[LDA] Sc2MnAuC (space group P4/mmm) (remark: not the ground state): mean density of states in a window of roughly ±0.2 eV centred on EF = 0.700 states/eV per atom, DOS spin polarization near EF = -12.27 %
[PBEsol] AlO (aluminum monoxide) (space group Imm2): average volume per atom = 14.7 Å3/atom
[r2SCAN] MgGeF6 (magnesium hexafluorogermanate) (space group P-31c), at the lattice parameters of MgTiF6: mean distance to the closest neighbouring atom = 1.837 Å, mean distance between the germanium site and the 6 closest atoms = 1.812 Å
[r2SCAN] Ge6Se5Te (space group C2/m), -3% (010) biaxial strain: average volume per atom = 22.3 Å3/atom
[HSE06] AgAu3Hg4S4 (space group P-1), +3% (100) biaxial strain: calculated Eg (direct) = 1.881 eV, energy relative to the unstrained structure = 4.769 meV per atom, avg. in-plane stress (+ = tension) = 0.895 GPa
[r2SCAN] BaTaO3 (space group Pm-3m): average volume per atom = 13.7 Å3/atom
[PBEsol+D3(BJ)] AgBGe4N4 (space group P-43m): hole eff. mass (directional harmonic avg.) = 0.888 m₀
[PET-MAD-S 1.6 (machine-learned potential)] Ag2GeS2Te (space group Imm2): minimum optical phonon frequency ω_min at the Γ point (imaginary modes negative) = 26.97 1/cm